Computed values

gas-phase reaction WCl6 → WCl5 + Cl by a collision-limit estimate on ωB97M-V//PBE0-D3(BJ) with Lindemann falloff (remark: not checked against measurements; spin-orbit coupling is treated only roughly) -> log10 of an upper bound on the rate constant in s⁻¹ (300 °C, in 100 Pa of N2) 0.5
gas-phase reaction AlH(CH3)Br → AlHBr + CH3 by a collision-limit estimate on CCSD(T)//PBE0-D3(BJ) with Lindemann falloff (remark: not checked against measurements) -> log10 of an upper bound on the rate constant in s⁻¹ (300 °C, in 100 Pa of N2) -14.1
gas-phase reaction Ta(CH3)3Cl2 → Ta(CH3)3Cl + Cl by a collision-limit estimate on ωB97M-V//PBE0-D3(BJ) with Lindemann falloff (remark: not checked against measurements) -> log10 of an upper bound on the rate constant in s⁻¹ (300 °C, in 100 Pa of N2) -19.7
gas-phase reaction CH2CHCHCHCCH → CH2CCHCHCCH + H by a collision-limit estimate on r2SCAN-D4//PBE0-D3(BJ) with Lindemann falloff (remark: not checked against measurements) -> log10 of an upper bound on the rate constant in s⁻¹ (300 °C, in 100 Pa of N2) -16.7
gas-phase reaction PtF3 → PtF2 + F by a collision-limit estimate on CCSD(T)//PBE0-D3(BJ) with Lindemann falloff (remark: not checked against measurements; spin-orbit coupling is treated only roughly) -> log10 of an upper bound on the rate constant in s⁻¹ (300 °C, in 100 Pa of N2) -6.6
the gas-phase reaction Al(CH3CH(CH2)CH3)2(CH3) → Al(CH3CH(CH2)CH3)(CH3CHCH2)(CH3) + CH3 by a collision-limit estimate on ωB97M(2)//PBE0-D3(BJ) with Lindemann falloff (remark: not checked against measurements) -> log10 of an upper bound on the rate constant in s⁻¹ (300 °C, in 100 Pa of N2) -10.8
the gas-phase reaction MoOBr → MoBr + O by a collision-limit estimate on r2SCAN-D4//PBE0-D3(BJ) with Lindemann falloff (remark: not checked against measurements) -> log10 of an upper bound on the rate constant in s⁻¹ (300 °C, in 100 Pa of N2) -44.9
the gas-phase reaction CH2NCCH → CH2N + CHC by a collision-limit estimate on PBE0-D3(BJ) with Lindemann falloff (remark: not checked against measurements) -> log10 of an upper bound on the rate constant in s⁻¹ (300 °C, in 100 Pa of N2) -24.0
gas-phase reaction ScCp3 → ScCp2 + Cp by a collision-limit estimate on ωB97M-V//PBE0-D3(BJ) with Lindemann falloff (remark: not checked against measurements) -> log10 of an upper bound on the rate constant in s⁻¹ (300 °C, in 100 Pa of N2) -5.1
the gas-phase reaction CF3C(O)CCOH → CF3C(O)CCO + H by a collision-limit estimate on ωB97M-V//PBE0-D3(BJ) with Lindemann falloff (remark: not checked against measurements) -> log10 of an upper bound on the rate constant in s⁻¹ (300 °C, in 100 Pa of N2) -9.6
gas-phase reaction Si3H8 → SiH3SiH2 + SiH3 by a collision-limit estimate on ωB97M-V//PBE0-D3(BJ) with Lindemann falloff (remark: not checked against measurements) -> log10 of an upper bound on the rate constant in s⁻¹ (300 °C, in 100 Pa of N2) -10.2
gas-phase reaction CH2CHCHCCH2 → CH2CHCHCCH + H by a collision-limit estimate on ωB97M(2)//PBE0-D3(BJ) with Lindemann falloff (remark: not checked against measurements) -> log10 of an upper bound on the rate constant in s⁻¹ (300 °C, in 100 Pa of N2) -14.9
the gas-phase reaction WOI2 → WOI + I by a collision-limit estimate on CCSD(T)//PBE0-D3(BJ) with Lindemann falloff (remark: not checked against measurements) -> log10 of an upper bound on the rate constant in s⁻¹ (300 °C, in 100 Pa of N2) -15.9
gas-phase reaction SiCl3OH → SiCl2OH + Cl by a collision-limit estimate on r2SCAN-D4//PBE0-D3(BJ) with Lindemann falloff (remark: not checked against measurements) -> log10 of an upper bound on the rate constant in s⁻¹ (300 °C, in 100 Pa of N2) -23.9
gas-phase reaction CH3CH2CHCH2 → CH3CHCHCH2 + H by a collision-limit estimate on ωB97M(2)//PBE0-D3(BJ) with Lindemann falloff (remark: not checked against measurements) -> log10 of an upper bound on the rate constant in s⁻¹ (300 °C, in 100 Pa of N2) -15.2
gas-phase reaction RuCp2 → Ru(cyclo[CCHCHCHCH])Cp + H by a collision-limit estimate on r2SCAN-D4//PBE0-D3(BJ) with Lindemann falloff (remark: not checked against measurements) -> log10 of an upper bound on the rate constant in s⁻¹ (300 °C, in 100 Pa of N2) -23.3
the gas-phase reaction Ru(EtCp)(dmpd) → Ru(cyclo[C(CH2)CHCHCHCH])(dmpd) + CH3, dmpd: 2,4-dimethylpentadienyl by a collision-limit estimate on r2SCAN-D4//PBE0-D3(BJ) with Lindemann falloff (remark: not checked against measurements) -> log10 of an upper bound on the rate constant in s⁻¹ (300 °C, in 100 Pa of N2) -7.6
the gas-phase reaction PtF2 → PtF + F by a collision-limit estimate on PBE0-D3(BJ) with Lindemann falloff (remark: not checked against measurements; spin-orbit coupling is treated only roughly) -> log10 of an upper bound on the rate constant in s⁻¹ (300 °C, in 100 Pa of N2) -27.6
gas-phase reaction cyclo[C(CO)CHCHCHCH] → cyclo[CCHCHCHCH] + CO by a collision-limit estimate on PBE0-D3(BJ) with Lindemann falloff (remark: not checked against measurements) -> log10 of an upper bound on the rate constant in s⁻¹ (300 °C, in 100 Pa of N2) -13.3
gas-phase reaction CH3NHCCH → CH3NCCH + H by a collision-limit estimate on ωB97M-V//PBE0-D3(BJ) with Lindemann falloff (remark: not checked against measurements) -> log10 of an upper bound on the rate constant in s⁻¹ (300 °C, in 100 Pa of N2) -15.1
the gas-phase reaction Al(N(CH3)2)2(iPr-amd) → Al(N(CH3)2)2 + iPr-amd, iPr-amd: N,N'-diisopropylacetamidinate by a collision-limit estimate on PBE0-D3(BJ) with Lindemann falloff (remark: not checked against measurements) -> log10 of an upper bound on the rate constant in s⁻¹ (300 °C, in 100 Pa of N2) -23.0
gas-phase reaction Al(CH2CHCH2)(C2H5)2 → AlH(CH2CHCH2)(C2H5) + C2H4 by transition-state theory on PBE0-D3(BJ) with Lindemann falloff (remark: the same calculation in ωB97M-V missed its lab check on main-group rates; a bond opens before this saddle, over an unknown barrier) -> log10 of an upper bound on the rate constant in s⁻¹ (300 °C, in 100 Pa of N2) 0.5
the gas-phase reaction Rh(C2H4)2Cp → Rh(C2H4)2 + Cp by a collision-limit estimate on ωB97M(2)//PBE0-D3(BJ) with Lindemann falloff (remark: not checked against measurements; far from the other functionals) -> log10 of an upper bound on the rate constant in s⁻¹ (300 °C, in 100 Pa of N2) -15.2
gas-phase reaction Rh(C2H4)2(acac) → Rh(C2H4)(acac) + C2H4, acac: acetylacetonate by a collision-limit estimate on r2SCAN-D4//PBE0-D3(BJ) with Lindemann falloff (remark: not checked against measurements) -> log10 of an upper bound on the rate constant in s⁻¹ (300 °C, in 100 Pa of N2) 2.0
gas-phase reaction Mo(acac)3 → Mo(CH3C(O)CHC(CH2)O)(acac)2 + H, acac: acetylacetonate by a collision-limit estimate on ωB97M-V//PBE0-D3(BJ) with Lindemann falloff (remark: not checked against measurements) -> log10 of an upper bound on the rate constant in s⁻¹ (300 °C, in 100 Pa of N2) -16.3
gas-phase reaction WO2Cl2 → WOCl2 + O by a collision-limit estimate on r2SCAN-D4//PBE0-D3(BJ) with Lindemann falloff (remark: not checked against measurements; a ground state's spin is unsure) -> log10 of an upper bound on the rate constant in s⁻¹ (300 °C, in 100 Pa of N2) -46.0
the gas-phase reaction AlH(CH3)I → AlH(CH3) + I by a collision-limit estimate on CCSD(T)//PBE0-D3(BJ) with Lindemann falloff (remark: not checked against measurements) -> log10 of an upper bound on the rate constant in s⁻¹ (300 °C, in 100 Pa of N2) -16.7
gas-phase reaction CH3C(CH2)NH2 → CH2C(CH2)NH2 + H by a collision-limit estimate on CCSD(T)//PBE0-D3(BJ) with Lindemann falloff (remark: not checked against measurements; the program warned about an electronic state) -> log10 of an upper bound on the rate constant in s⁻¹ (300 °C, in 100 Pa of N2) -18.7
gas-phase reaction WOI → WI + O by a collision-limit estimate on r2SCAN-D4//PBE0-D3(BJ) with Lindemann falloff (remark: not checked against measurements) -> log10 of an upper bound on the rate constant in s⁻¹ (300 °C, in 100 Pa of N2) -55.5
gas-phase reaction Al(EtCp)(CH3)2 → Al(CH3)2 + EtCp by a collision-limit estimate on r2SCAN-D4//PBE0-D3(BJ) with Lindemann falloff (remark: not checked against measurements) -> log10 of an upper bound on the rate constant in s⁻¹ (300 °C, in 100 Pa of N2) -8.4
gas-phase reaction Al(N(CH3)2)2I → Al(N(CH3)2)(CH3N)I + CH3 by a collision-limit estimate on ωB97M-V//PBE0-D3(BJ) with Lindemann falloff (remark: not checked against measurements) -> log10 of an upper bound on the rate constant in s⁻¹ (300 °C, in 100 Pa of N2) -13.1
gas-phase reaction RhH(PF3)4 → Rh(PF3)4 + H by a collision-limit estimate on ωB97M(2)//PBE0-D3(BJ) with Lindemann falloff (remark: not checked against measurements) -> log10 of an upper bound on the rate constant in s⁻¹ (300 °C, in 100 Pa of N2) -11.9